{"formula": "attack of H2O2 on the oxidized titanium nitride surface model TiF3-NHTi(OH)3 in water that cleaves Ti–N and leaves O–O intact", "case": "3 further explicit waters, etchant at 1 mol/L, a path on which the metal first binds the new group", "xc": "PBE0-D3(BJ)/SMD//B3LYP-D4", "remark": "this method missed its lab check; the metal has fewer neighbors than in many solids, so may react far more easily than its film; the metal may hold too few waters; ωB97M-V's barriers on metals are below measured ones; forms with a further bridge, which can be much lower, were left out", "Δ‡G at 25 °C (greatest increase from the reactants or any preceding local minimum) [kJ/mol]": 25.3, "log10(k_Eyring/s⁻¹) per bond at 25 °C with 1 mol/L etchant": 8.4}
{"formula": "cleavage of the Ge-O bond in the Ge model cluster Ge(GeH3)3-OH by aqueous HCl", "case": "3 further explicit waters, etchant at 1 mol/L, its parts already together, direct path with no adduct", "xc": "ωB97M-V/SMD//B3LYP-D4", "remark": "this method missed its lab check; a deeper minimum may come first, from which it would be higher", "Δ‡G at 25 °C (greatest increase from the reactants or any preceding local minimum) [kJ/mol]": 24.0, "log₁₀(k_TST/s⁻¹) per bond (25 °C, [preassociated etchant] = 1 M)": 8.6}
{"formula": "the aqueous cleavage of the Si-Ge bond of SiH(GeH3)(SiH3)-GeH3 (a cluster model of SiGe) by OH⁻", "case": "3 further explicit waters, etchant at 1 mol/L, associative path", "xc": "ωB97M-V/C-PCM//B3LYP-D4", "remark": "this method missed its lab check; ωB97M-V's barriers for Ge and SiGe are far above those from measured etch rates", "Δ‡G at 25 °C (greatest increase from the reactants or any preceding local minimum) [kJ/mol]": 43.3, "log10(k_Eyring/s⁻¹) per bond at 25 °C with 1 mol/L etchant": 5.2}
{"formula": "the aqueous cleavage of the Si-Si bond of Si(OH)F-Si on an edge of a ten-atom cage cut from silicon and capped with H, as on a (100) face (a cluster model of silicon) by OH⁻ with N(CH3)4⁺", "case": "3 further explicit waters, etchant at 1 mol/L, its parts already together, associative path", "xc": "ωB97M-V/C-PCM//B3LYP-D4", "remark": "this method missed its lab check", "Δ‡G at 25 °C (greatest increase from the reactants or any preceding local minimum) [kJ/mol]": 51.1, "log₁₀(k_TST/s⁻¹) per bond (25 °C, [preassociated etchant] = 1 M)": 3.8}
{"formula": "the aqueous cleavage of the Si-Ge bond of SiH(OH)2-GeH3 (a cluster model of SiGe) by water (helped by H3PO4)", "case": "3 further explicit waters, etchant at 1 mol/L, an alternative to the lowest path found, associative path", "xc": "r2SCAN-D4/SMD//B3LYP-D4", "remark": "this method missed its lab check; ωB97M-V's barriers for Ge and SiGe are far above those from measured etch rates", "Δ‡G at 25 °C (greatest increase from the reactants or any preceding local minimum) [kJ/mol]": 78.6}
{"formula": "wet-etch scission of the Si-Si bond of the phosphorus-doped silicon model cluster Si(OH)3-SiH2PH2 by HF2⁻", "case": "3 further explicit waters, etchant at 1 mol/L, associative path", "xc": "r2SCAN-D4/SMD//B3LYP-D4", "remark": "this method missed its lab check", "Δ‡G at 25 °C (greatest increase from the reactants or any preceding local minimum) [kJ/mol]": 51.2, "log10(k_Eyring/s⁻¹) per bond at 25 °C with 1 mol/L etchant": 3.8}
{"formula": "cleavage of the Si–N bond of the silicon nitride cluster model SiF3-NHSi(NH2)3 by H3PO4 in aqueous solution", "case": "3 further explicit waters, etchant at 1 mol/L, an alternative to the lowest path found, associative path", "xc": "LC-ωPBE-D3(BJ)/SMD//B3LYP-D4", "remark": "this method missed its lab check; ωB97M-V's Si-N barriers are far below those from measured etch rates", "Δ‡G at 25 °C (greatest increase from the reactants or any preceding local minimum) [kJ/mol]": 42.7}
{"formula": "Si–Si bond scission by aqueous HF2⁻ in SiF3-Si(SiH3)2GeH3 (SiGe cluster model)", "case": "3 further explicit waters, etchant at 1 mol/L, associative path", "xc": "ωB97M-V/SMD//B3LYP-D4", "remark": "this method missed its lab check", "Δ‡G at 25 °C (greatest increase from the reactants or any preceding local minimum) [kJ/mol]": 28.0, "log10(k_Eyring/s⁻¹) per bond at 25 °C with 1 mol/L etchant": 7.9}